DFT results

1. Sr2AgCu3Sb4 (space group P-4m2, no. 115): optB88-vdW D(E) averaged from about 0.4 eV below to about 0.4 eV above E_F 0.320 states/eV per atom
2. WTi2SiC4 (space group Pm): AM05 D(E) averaged from about 0.4 eV below to about 0.4 eV above E_F 0.356 states/eV per atom
3. Ta3W13 (space group Amm2): DFT-r2SCAN D(E) averaged from about 0.4 eV below to about 0.4 eV above E_F 0.362 states/eV per atom
4. Sn5Ge7 (space group Cm, no. 8): PBEsol+SOC D(E) averaged from about 0.4 eV below to about 0.4 eV above E_F 0.111 states/eV per atom
5. PdAu3Al (space group C2/m, no. 12), neutral palladium-on-gold antisite (Pd_Au) (next to 1 Al, 7 Au and 4 Pd), 30-atom simulation cell: DFT (LDA) D(E) averaged from about 0.4 eV below to about 0.4 eV above E_F 0.318 states/eV per atom
6. ordered Zr3In0.5Al0.5 (space group Pm-3, no. 200), hafnium substitutional on zirconium (Hf_Zr), 1 in every 24 substituted: DFT-PBEsol D(E) averaged from about 0.4 eV below to about 0.4 eV above E_F 1.103 states/eV per atom
7. HfCo2Ga (space group Fm-3m): DFT-PBEsol D(E) averaged from about 0.4 eV below to about 0.4 eV above E_F 0.579 states/eV per atom, spin polarisation near the Fermi level 30.43 %, maximum site-projected spin moment 0.533 Bohr magnetons
8. ZrTiTa2Si8 (space group Amm2, no. 38), neutral titanium-on-silicon antisite (Ti_Si) (next to 4 Si, 2 Ta and 2 Ti), 36-atom simulation cell: HSE03 D(E) averaged from about 0.4 eV below to about 0.4 eV above E_F 0.354 states/eV per atom
9. PtPdNi4 (space group F-43m, no. 216): DFT-HSE06 (remark: doubtful: the run may have ended in a false, metastable or unconverged electronic or spin state) D(E) averaged from about 0.4 eV below to about 0.4 eV above E_F 0.458 states/eV per atom, spin polarisation near the Fermi level -59.27 %, maximum site-projected spin moment 0.873 Bohr magnetons
10. A15 Nb3Te, aluminum substitutional on niobium (Al_Nb), 1 in every 24 substituted: HSEsol D(E) averaged from about 0.4 eV below to about 0.4 eV above E_F 0.404 states/eV per atom
11. NiAl8 (space group I4/mmm, no. 139), silicon substitutional on aluminum (Si_Al) (next to 11 Al and 1 Ni), 1 in every 24 substituted: DFT-PBEsol D(E) averaged from about 0.4 eV below to about 0.4 eV above E_F 0.393 states/eV per atom
12. Mg4Rh7As6 (space group Im-3m, no. 229): PBEsol+SOC D(E) averaged from about 0.4 eV below to about 0.4 eV above E_F 0.351 states/eV per atom
13. Ga5Al3N6As2 (space group P3m1, no. 156), neutral arsenic-on-gallium antisite (As_Ga) (site 5 of 5), 48-atom simulation cell: DFT-r2SCAN D(E) averaged from about 0.4 eV below to about 0.4 eV above E_F 0.077 states/eV per atom
14. SrPd2Ga (space group C2/m, no. 12), zinc substitutional on gallium (Zn_Ga) (site 2 of 2), 1 in every 9 substituted: HISS D(E) averaged from about 0.4 eV below to about 0.4 eV above E_F 0.315 states/eV per atom
15. In7Te (space group Fm-3m, no. 225), neutral indium-on-tellurium antisite (In_Te), 32-atom simulation cell: DFT-r2SCAN D(E) averaged from about 0.4 eV below to about 0.4 eV above E_F 0.421 states/eV per atom
16. Ti2Co3Al3 (space group P4mm, no. 99), lead substitutional on aluminum (Pb_Al) (12-fold site), 1 in every 12 substituted: DFT-r2SCAN D(E) averaged from about 0.4 eV below to about 0.4 eV above E_F 0.593 states/eV per atom
17. Hf3Zr2CN4 (space group R3m), neutral Hf vacancy (site 2 of 3), 30-atom cell: optB88-vdW D(E) averaged from about 0.4 eV below to about 0.4 eV above E_F 0.237 states/eV per atom
18. Ni3P (space group P1), S substituting for P, 1 in 8: DFT-HSE06 (remark: doubtful: the average over energy may be far from the value at the Fermi level itself, and can even change the other way) D(E) averaged from about 0.4 eV below to about 0.4 eV above E_F 0.363 states/eV per atom
19. MgAg6Bi (space group P-6m2, no. 187), neutral silver vacancy (V_Ag) (site 2 of 2), 24-atom simulation cell: DFT-r2SCAN D(E) averaged from about 0.4 eV below to about 0.4 eV above E_F 0.321 states/eV per atom
20. Ba3CaPt6Cu2 (space group R3m): DFT-PBEsol D(E) averaged from about 0.4 eV below to about 0.4 eV above E_F 0.416 states/eV per atom, shear modulus (VRH average) 41.30 GPa, E_Hill 110.3 GPa, highest Γ-point phonon frequency of the simulation cell 205.6 1/cm, mixing enthalpy with respect to R-3m Ca2Pt3Cu and R-3m Ba2Pt3Cu 13.38 meV atom⁻¹, Hill-averaged Poisson ratio 0.335
21. Sc6ZrS8 (space group Fm-3m, no. 225): DFT-r2SCAN D(E) averaged from about 0.4 eV below to about 0.4 eV above E_F 0.487 states/eV per atom
22. K3Ag2F7 (space group Ccce, no. 68), zinc substitutional on silver (Zn_Ag), 1 in every 4 substituted: DFT-PBEsol D(E) averaged from about 0.4 eV below to about 0.4 eV above E_F 0.236 states/eV per atom
23. Ca2Rh3NiGa4 (space group P-4m2, no. 115), neutral gallium-on-rhodium antisite (Ga_Rh) (4-fold site), 30-atom simulation cell: rev-vdW-DF2 D(E) averaged from about 0.4 eV below to about 0.4 eV above E_F 0.484 states/eV per atom
24. TiFe6Sn6 (space group P6/mmm, no. 191), indium substitutional on tin (In_Sn) (site 1 of 3), 1 in every 18 substituted: r2SCAN+rVV10 (remark: not the ground state) D(E) averaged from about 0.4 eV below to about 0.4 eV above E_F 0.453 states/eV per atom, spin polarisation near the Fermi level -22.31 %, cell spin magnetic moment 46.56 Bohr magnetons, maximum site-projected spin moment 2.673 Bohr magnetons